At the r2SCAN with spin–orbit coupling + a Boltzmann size-effect model level, YCoGe2 (Cmcm) (averaged over orientations, single crystal with fully diffuse surfaces) (remark: not checked against measurements; its bulk resistivity comes from a calculation that missed its lab check) shows an electrical resistivity at T = 295 K for a square cross-section interconnect line with 5 nm width of 72.8 micro-ohm cm, an electrical resistivity at T = 295 K for a square cross-section interconnect line with 10 nm width of 51.0 micro-ohm cm, an electrical resistivity at T = 295 K for a square cross-section interconnect line with 20 nm width of 40.3 micro-ohm cm and an electrical resistivity at T = 295 K for a square cross-section interconnect line with 50 nm width of 34.3 micro-ohm cm.

According to r2SCAN + a Boltzmann size-effect model, monoclinic cobalt monogermanide (J ⟂ [010] within the (101) surface plane, single crystal, Fuchs-Sondheimer-type diffuse surfaces with p = 0) (remark: not checked against measurements; its bulk resistivity comes from a calculation that missed its lab check) has an electrical resistivity at T = 295 K for a square cross-section interconnect line with 5 nm width of 138 micro-ohm cm, an electrical resistivity at T = 295 K for a square cross-section interconnect line with 10 nm width of 91.7 micro-ohm cm and an electrical resistivity at T = 295 K for a square cross-section interconnect line with 20 nm width of 68.6 micro-ohm cm.